Calculations on In<sub>2</sub>AlPSb<sub>2</sub> in C2/m (at 4 GPa) with GGA-PBE yield a unit cell dimension a of 6.040 angstrom, a b-axis length of 5.732 angstrom, a c-axis length of 16.74 angstrom, a density of 6.089 g/cm^3, an avg. NN distance r<sub>NN</sub> of 2.637 angstrom and a smallest first-neighbour distance of indium of 2.708 angstrom.

Calculations on PtPdGe<sub>2</sub> in Pmn2<sub>1</sub> (at 5 GPa) with GGA-PBE yield a theoretical band gap E<sub>g</sub> of 0.0 eV.

Calculations on AgCu2Al3 in P2/m with EAM (force field) (remark: doubtful: it relaxed to a cell whose proportions differ from the given one's by over 8%) yield an atomic volume of 15 Å³ per atom.

With GGA-PBEsol, we obtain for HfNb3Se8 in Cmmm a density of 6.444 g/cm^3, an avg. NN distance r<sub>NN</sub> of 2.532 angstrom, a unit cell dimension a of 8.957 angstrom, a b-axis length of 8.971 angstrom, a c-axis length of 6.984 angstrom and an average of the 3 shortest interatomic distances from the Se site of 2.574 angstrom.

Calculations on TiPdSi<sub>2</sub> in P2<sub>1</sub>/m (+1.2% (100) biaxial strain) with GGA-PBEsol yield a unit cell dimension a of 4.800 angstrom, a b-axis length of 3.564 angstrom, a c-axis length of 6.943 angstrom, a density of 5.891 g/cm^3, an avg. NN distance r<sub>NN</sub> of 2.422 angstrom and a smallest first-neighbour distance of palladium of 2.412 angstrom.

With MS2, we obtain for Pt<sub>3</sub>TeSe<sub>5</sub> in P3m1 (+4.5% (0001) biaxial strain, out-of-plane dimension fixed) (remark: doubtful: the average over energy may be far from the value at the Fermi level itself, and can even change the other way) a DOS within ~0.2 eV of E<sub>F</sub> of 0.259 states/eV per atom.

With HSE06@PBE, we obtain for B3 AlSb a theoretical band gap E<sub>g</sub> of 1.8 eV. When it is measured, the band gap is 1.62 eV (cubic, 298 K).

With GGA-PBEsol, we obtain for ScGaInAlO<sub>6</sub> in Cm (+1.6% [010] uniaxial strain) a unit cell dimension a of 12.72 angstrom, a b-axis length of 3.222 angstrom, a c-axis length of 5.930 angstrom, a density of 4.924 g/cm^3, an avg. NN distance r<sub>NN</sub> of 1.869 angstrom and a smallest first-neighbour distance of gallium of 1.831 angstrom.

Calculations on HfCr<sub>3</sub>N<sub>4</sub> in Pm-3m with SevenNet-l3i5 (machine-learned potential) (remark: not the ground state) yield an atomic volume of 10 Å³ per atom.

With DFT-LDA, we obtain for Re3S4Cl in P-1 (-3% biaxial strain in the (001) plane) a hole effective mass (harmonic mean over directions) of 0.639 mₑ.

Calculations on Al<sub>2</sub>B<sub>2</sub>N<sub>3</sub>As in Pmm2 with r2SCAN meta-GGA yield a DOS within ~0.2 eV of E<sub>F</sub> of 0.203 states/eV per atom.

Calculations on HfGeO<sub>4</sub> in C2/m with SevenNet-0+D3(BJ) (machine-learned potential) yield an arithmetic mean of the Voigt and Reuss shear moduli of 34.40 GPa, a VRH Young's modulus of 95.68 GPa, a VRH Poisson's ratio of 0.391, an aggregate compressional wave velocity V<sub>P</sub> of 5.321 km s⁻¹, a shear sound speed (polycrystalline) of 2.255 km s⁻¹ and a Debye temperature derived from elastic moduli of 323.7 K.

Calculations on MgZnHf<sub>2</sub>O<sub>6</sub> in R3 (at the lattice parameters of MgZnGe<sub>2</sub>O<sub>6</sub>) with GGA-PBEsol yield a bulk modulus K of 298 GPa.

With rSCAN, we obtain for TaSiC<sub>2</sub> in P6<sub>3</sub>mc a DOS within ~0.4 eV of E<sub>F</sub> of 0.233 states/eV per atom.

Calculations on TiCoMoAl in F-43m (at the lattice parameters of TiWMoAl) with LDA (VWN) (remark: doubtful) yield a Fermi-surface average of v<sub>F</sub> of 2.252 10⁵ m/s.

With GGA-PBEsol, we obtain for Co<sub>5</sub>Pd<sub>3</sub> in C2/m (-3% [010] uniaxial strain) a longest Pd bond length in the first coordination shell of 2.673 angstrom and an average transverse strain of 0.877 %.